Simulation summary

2H-aluminium nitride, Mg_{Al}–Hᵢ complex, net spin moment: 1 μB for charge -1, 0 μB for charge -2 by HSE06 hybrid DFT (remark: one charge is never the lowest (negative U); the pair isn't bound at some charges; such energies were too low in their lab check) => vertical emission energy for recombination of a conduction band electron with the defect in charge state -1 1.19 eV, vertical defect-to-conduction-band transition energy, initial charge -2 3.93 eV, Eem^vert (h⁺ capture, initial q = -2) 1.66 eV, E_abs for hole photoemission to the valence band from q = -1 (vertical) 4.40 eV
o-hafnium(IV) oxide in Pca2₁, Ti_{Hf}–Y_{Hf} complex, charge 0, spin 1/2, about C1 symmetry, nucleus: Ti with 7 O at 1.88 to 2.29 Å, part of the defect, 2.15 Å from the atom with the most spin by r2SCAN on HSE06 geometries (remark: transition-metal guests' couplings missed their lab check; a lower, rearranged state exists; the electron may be partly the host's own; the orbital term is left out, and may be large; in a test radical the isotropic part was over 25% off the all-electron value) => axial component of the ⁴⁷Ti hyperfine tensor, (A∥ − a_iso)/2 -0.17 MHz
H₃PO₄-assisted hydrolysis of the Ge–Si bond in the SiGe cluster model Ge(SiH₃)₃-SiH₃ in aqueous solution, with 3 extra water molecules treated explicitly, 1 mol L⁻¹ etchant, direct pathway involving no adduct by LC-ωPBE-D3(BJ)/SMD//B3LYP-D4 (remark: this method missed its lab check; ωB97M-V's barriers for Ge and SiGe are far above those from measured etch rates) => Gibbs free energy barrier at 25 °C (largest rise from the reactants or any preceding minimum) 200.5 kJ mol⁻¹, decadic logarithm of the Eyring–Polanyi rate per bond in s⁻¹ at 25 °C with etchant at 1 mol dm⁻³ -22.3
cyclo[CCHCH₂CHCCHCH₂CH]_ad + O_ad → cyclo[CCCH₂CHCCHCH₂CH]_ad + OH_ad on the (111) surface of Pt by harmonic transition-state theory on r2SCAN+rVV10//rev-vdW-DF2 (remark: the same calculation in rev-vdW-DF2 missed its lab check on barriers) => log10 of the site-normalized forward rate constant in s⁻¹ at unit coverages, 200 °C -2.5, log10 of the site-normalized forward rate constant in s⁻¹ at unit coverages, 300 °C 0.3, log10 of the site-normalized forward rate constant in s⁻¹ at unit coverages, 400 °C 2.3, log₁₀(k_−1/s⁻¹), reverse step, per site with θ = 1 for each reacting adsorbate, T = 300 °C 1.5
clean (100) surface of germanium with p(2×2) ordering of buckled dimers, C atom (bonded to 3 H and C) of intact adsorbed BuSH, adsorption density 0.78 nm⁻² by PBEsol ΔSCF on r2SCAN+rVV10 geometries (remark: not checked against measurements) => core-level C 1s binding-energy shift (relative to C bonded to 3 H and C in gaseous BuSH) -1.14 eV
gaseous Pt(cod)(C4F9)2 (C4F9 has SMILES F[C-](F)C(F)(F)C(F)(F)C(F)(F)F), from the solid, SG P1̄, 4 formula units in the primitive cell by rev-vdW-DF2 => electric dipole moment 9.52 D, average Pt–C bond length 2.213 Å
amorphous In-Ga-Zn-O (In:Ga:Zn = 3:2:1), O atom (bonded to 1 In, 1 Ga and 1 Zn; 3.52 Å from the defect) at interstitial H (charge -1; as a hydroxyl; nearest metals Ga at 2.4 Å, In at 2.5 Å, In at 2.8 Å, In at 3.0 Å and In at 3.6 Å) by r2SCAN meta-GGA (remark: not checked against measurements; a learned potential made the glass; it may ionize in a larger cell; metals trap two of the electrons, and in HSE06 such forms are almost never as stable as charge +1; without the cell's charged background, about 0.2 eV higher per unit of positive charge; with the core hole its sign may differ) => O 1s BE shift (initial state only) vs. mean O BE of the defect-free film -0.03 eV, initial-state contribution to the O 1s binding energy shift, referenced to the same atom with no defect present 0.04 eV
single Ta atom adsorbed on Al(110) by r2SCAN+rVV10 (remark: this method missed its lab check on metal adatoms; the adatom is metastable, as it's lower once it enters or rearranges the surface) => atomic adsorption energy with respect to the isolated atom (negative means binding) -6.138 eV
reaction TiCpCl3* → TiCpCl2* + Cl* on Al-terminated γ-TiAl(110) precovered with 7.3 CH3 per nm², simulation cell of 1.37 nm² in the surface plane by r2SCAN+rVV10//rev-vdW-DF2 (remark: the same calculation in rev-vdW-DF2 missed its lab check on clean surfaces' barriers; the surface itself rearranges; the energy of spin polarization is rev-vdW-DF2's; the layer rearranges into a lower form than its reference; counts from the reactant's rearranged layer; the slab's lower magnetic state isn't used) => Ea from the adsorbed reactant 1.20 eV
Si₀.₅Ge₀.₅(100), with OH on each dimer's Si and H on its Ge, on alternate sides of the row, band of the rock of CH3 bonded to N (the 2nd highest in wavenumber of 3 such; 3 modes per cell) at the reacting site after the step O-H* + Hf(NMe2)4 → O-Hf(NMe2)3* + HNMe2, lateral cell size 1.2 nm² by DFT (PBEsol) (remark: not checked against measurements; one random arrangement of the alloy; the product may have lower forms; rough, from few k-points) => IR band intensity per simulation cell (sum over both field directions parallel to the surface) 11 km/mol
wurtzite gallium mononitride, Al_{Ga}–Li_{Ga} complex, charge 0, spin 1, about C1 symmetry, nucleus: Al with 4 N at 1.84 to 1.92 Å, part of the defect, 3.86 Å from the atom with the most spin by DD-PBE0 on HSE06 geometries => ²⁷Al quadrupolar coupling constant -5.22 MHz, Voronoi spin population of the atom -0.001 electrons
IrSi in Pnma, dissolved Sb, rich limits set by the pure elements or spontaneous vacancies, ignoring other compounds by RPBE on r2SCAN geometries (remark: the same calculation in r2SCAN missed its lab check; this route is in doubt) => equilibrium activation energy Q for diffusion via Si vacancies in the Ir-rich limit, measured from its lowest-energy site 2.87 eV, Si-rich equilibrium activation enthalpy of diffusion via V_Si, with its most stable site as the zero of energy 4.20 eV
W_4 cluster on α-cristobalite SiO₂(101) (4.9 Si-H/nm²), most favorable adsorption geometry found, cluster unreacted with the surface by r2SCAN+rVV10 (remark: this method missed its lab check; rests on an intact structure that is metastable against reacting with the surface) => cluster binding energy per atom vs. separated adatoms on the surface (positive = bound) 3.22 eV, reaction energy for cluster(N) → cluster(N−1) + isolated adatom, all adsorbed 5.04 eV, ΔE per atom relative to bulk metal 4.71 eV, cluster binding energy per atom with respect to atoms in vacuum (> 0 if bound) 3.64 eV, splitting energy into 2-atom + 2-atom adsorbed clusters 5.31 eV
Co(iPr-amd)2 adsorbed on Co/Si-terminated CoSi(100) precovered with 10.2 H per nm², 1.56 nm² cell, iPr-amd: N,N'-diisopropylacetamidinate by rev-vdW-DF2 (remark: close to its periodic image, so may depend on the cell's size) => net atoms-in-molecules (AIM) charge of the adsorbate -1.15 e, adsorption-induced work function change -1.66 eV, upper end of the adsorbate's harmonic vibrational spectrum 3125 cm⁻¹
the reaction Ti(C6H6)2* → Ti(C6H6)* + C6H6* on Si-terminated C54-TiSi2(111) precovered with 13.2 H per nm², 1.82 nm² cell by optB88-vdW//rev-vdW-DF2 (remark: the same calculation in rev-vdW-DF2 missed its lab check on clean surfaces' barriers; the layer has a lower arrangement that the search missed; the surface itself rearranges; counts from the reactant's rearranged layer; the search may have missed a lower arrangement of the layer; may include a further rebuilding of the surface; any barrier to entering the layer is left out; DFT didn't follow the whole path; the saddle is mainly another motion than the bond's breaking) => apparent activation barrier, referenced to the gas-phase reactant -0.35 eV
(111) face of silicon with all top-layer atoms singly terminated by CH₃, etch step (*Si)3Si(CH3) + HF(g) + HF(g) → (*Si)3SiF + CH4(g) + HF(g) (HF replacing CH3, with a second HF as the proton's relay), periodic slab with a lateral area of 1.15 nm² by transition-state theory on HSE06-D3(BJ)//r2SCAN+rVV10 (remark: r2SCAN+rVV10 missed its lab check on barriers; a lower path may exist) => log10 of the rate constant in s⁻¹ for passage from the adsorbed state through the TS at 25 °C -24.9, log10 of the rate constant in s⁻¹ for passage from the adsorbed state through the TS at 250 °C -9.4, log10 of the rate constant in s⁻¹ for passage from the adsorbed state through the TS at 600 °C -1.3